Calculated properties

[DFT-PBEsol] triclinic AuCu2Sn3 in P-1, triclinic, neutral vacancy on the Cu sublattice (site 1 of 3), supercell size: 24 atoms, reference: pure elements: E_form = 0.2 eV
[DFT (LDA)] C1b MnNiSb, Pb-for-Sb substitution, site fraction 1/8: mean density of states in a window of roughly ±0.4 eV centred on E_F = 0.309 states/eV per atom, spin polarization near E_F = 66.50 %, total spin magnetic moment of the cell = 31.01 μ_B, largest atomic spin magnetic moment = 3.883 μ_B